Calculated properties

r2SCAN+rVV10 run on (001) Pt2Ni surface in I41/amd, tetragonal, 11.4 Å thick film finished: γ_surf = 2.8 J m-2
DFT-r2SCAN run on CSi7 in C2/m, monoclinic (remark: doubtful: the cells may differ in a second way, such as a distortion that only some of them made, so their differences needn't come from the stated change) finished: a = 8.482 angstrom, unit-cell parameter b = 4.794 angstrom, cell parameter along the c axis = 8.308 angstrom
DFT-HSE06 run on Ti2Mo in I4/mmm, (001) surface, 14.1 Å film finished: average DOS within approximately ±0.2 eV of the Fermi level = 1.110 states/eV per atom
DFT-PBEsol run on Zn3S2Se in I-4m2, tetragonal, neutral antisite sulfur on the selenium sublattice, supercell size: 30 atoms, reference: pure elements finished: formation energy = -0.3 eV
r2SCANh run on RbGeFBr2 in P21/m, neutral F vacancy, 40-atom cell finished: theoretical largest gap near E_F = 2.345 eV, theoretical HOMO-LUMO gap = 2.345 eV, total magnetic moment per cell = 1 Bohr magnetons, highest spin magnetic moment among all atomic sites = 0.356 Bohr magnetons
DFT-r2SCAN run on UNi2P2 in I4/mmm, neutral Ni vacancy, 25-atom cell, from the pure elements (remark: doubtful) finished: formation energy = 0.5 eV
r2SCAN+rVV10 run on A15 trimolybdenum silicide, copper incorporated on the silicon sublattice, substituted fraction x = 1/8 (remark: doubtful) finished: substitutional energy = 1.5 eV
DFT-r2SCAN run on Pd3AgCu2 in P-3m1, trigonal, neutral missing palladium atom (next to 3 Ag, 3 Cu and 6 Pd), 54-atom supercell finished: average outward displacement of the defect's nearest neighbors = -0.043 angstrom, largest displacement magnitude among host-lattice atoms = 0.078 angstrom
r2SCAN-L run on Zr2Pd3Te10 in P-1, triclinic, neutral missing tellurium atom (site 5 of 5), 30-atom supercell (remark: doubtful: the average over energy may be far from the value at the Fermi level itself, and can even change the other way) finished: average DOS within approximately ±0.4 eV of the Fermi level = 0.466 states/eV per atom
MS2 run on CuZnO2 in P3m1 (remark: doubtful: it includes the strain energy of another functional's geometry) finished: formation energy = -0.9 eV per atom
DFT-HSE06 run on Ir2Co3 in I4/mmm, (110) surface, 3.7 Å film (remark: doubtful) finished: E_vac − E_F = 4.8 eV
r2SCAN+rVV10 run on Li2TlMnBr6 in P-1, triclinic, neutral lithium interstitial, supercell size: 30 atoms, reference: pure elements finished: formation energy = -2.9 eV
DFT-PBEsol run on Fe7Co2 in P-3m1, (0001) surface, 14.6 Å film finished: E_vac − E_F = 4.0 eV
optB86b-vdW run on CoAgAl3 in P3m1, trigonal finished: average DOS within approximately ±0.4 eV of the Fermi level = 0.309 states/eV per atom
DFT-PBEsol run on Mg2ZnIn8 in P4/mmm, neutral Zn-on-Mg antisite, 33-atom cell finished: average outward displacement of the defect's nearest neighbors = -0.032 angstrom, largest displacement magnitude among host-lattice atoms = 0.068 angstrom
PET-OMat-S (machine-learned potential) run on Ga3BN2P2 in P3m1, trigonal finished: formation energy = -0.3 eV per atom
r2SCAN+D3(BJ)-ATM run on Hf2SnS6, neutral missing sulfur atom in a sheet, 36-atom supercell (remark: doubtful) finished: ionization potential = 6.5 eV
DFT-PBEsol run on Y2MnPt3Si4 in P-4m2, tetragonal, molybdenum incorporated on the manganese sublattice, substituted fraction x = 1/4 (remark: doubtful: the cells may be in different spin or electronic states, so their differences needn't come from the stated change) finished: substitutional energy = 0.2 eV
r2SCAN+D3(BJ) run on NbW3Se8 in Pmm2, orthorhombic, iodine incorporated on the selenium sublattice (site 2 of 4), substituted fraction x = 1/16 finished: average DOS within approximately ±0.4 eV of the Fermi level = 0.259 states/eV per atom
HISS run on RuAgF6 in P-31c, trigonal, iron incorporated on the ruthenium sublattice, substituted fraction x = 1/6 finished: theoretical HOMO-LUMO gap = 0.909 eV, total magnetic moment per cell = 18 Bohr magnetons, highest spin magnetic moment among all atomic sites = 3.536 Bohr magnetons
DFT-PBEsol run on ordered UMo0.5W0.5B4 in Amm2, orthorhombic (remark: doubtful) finished: total magnetic moment per atom = 0.1 μB per atom
DFT-r2SCAN run on Ba3LiZn2Cd3Ga6 in C2 finished: average DOS within approximately ±0.4 eV of the Fermi level = 0.465 states/eV per atom, ΔH_mix relative to BaZnCdGa2 (Imm2) and BaLiCdGa2 (Imm2) = -0.262 meV per atom
r2SCAN+SOC run on SrMgPd2Ga in I-4m2, tetragonal finished: volume = 21 Å³/atom
DFT-r2SCAN run on orthorhombic zinc silicon nitride, indium incorporated on the silicon sublattice, substituted fraction x = 1/8 finished: a = 5.315 angstrom, unit-cell parameter b = 6.305 angstrom, cell parameter along the c axis = 5.094 angstrom, average distance from the dopant site to its 4 nearest neighbors = 2.079 angstrom, per-atom volume change ΔV/V_0 = 3.853 %